DFT results

According to r²SCAN, DyZnTl (P63/mmc) has a states at Fermi level with spin-orbit coupling of 0.46 per eV per atom.